{"compound": "Li5Mn", "space_group": "Cmmm, No. 65", "system": "keeping the MnPt5 lattice", "method": "HSE06", "calculated electronic band gap [eV]": 0.00}
{"compound": "aluminium nitride", "space_group": "F-43m, No. 216", "method": "PET-OMAD-S (machine-learned potential)", "bulk modulus [GPa]": 194, "lab value": "AlN (wurtzite, P63mc): bulk modulus 208 GPa"}
{"compound": "Mg2La2CuAgP4", "space_group": "Cm", "method": "rSCAN", "remark": "doubtful: it includes the strain energy of another functional's geometry", "ΔEf [eV/atom]": -1.05}
{"compound": "CdSrBaAs2", "space_group": "Cmc21, No. 36", "method": "HSE06", "V/N [Å^3/atom]": 30.7}
{"compound": "La2MgNa", "space_group": "Pmm2, No. 25", "method": "HSE06", "V/N [Å^3/atom]": 33.8}
{"compound": "TiLuNO2", "space_group": "I212121, No. 24", "system": "keeping the LaTiNO2 lattice", "method": "r2SCAN", "average ε∞": 7.227, "directionally averaged long-wavelength refractive index": 2.688}
{"compound": "TiMoSi2C4", "space_group": "P3m1", "method": "r2SCAN", "lowest Γ-point phonon frequency excluding acoustic modes (imaginary reported as negative) [1/cm]": 106.4}
{"compound": "Pd3Nb2", "space_group": "Immm, No. 71", "system": "+3% uniaxial strain parallel to [010]", "method": "HSE06", "calculated electronic band gap [eV]": 0.00}